Simulation summary

| Formula | Case | Method | Remark | Substitution energy of O for Rh (O referenced to gas-phase H2O minus H2, Rh to solid Rh) [eV] | seg. energy (ref. like site at depth 4.3 Å, negative favors this site) [eV] |
|---|---|---|---|---|---|
| one O atom in Rh(111) (substitutional site, top surface layer) | oxygen relaxes away from the ideal site | r2SCAN+rVV10 on rescaled rev-vdW-DF2 geometries | the same calculation in rev-vdW-DF2 missed its lab check on pure metals; the slab may have a lower magnetic state | 1.75 | -1.97 |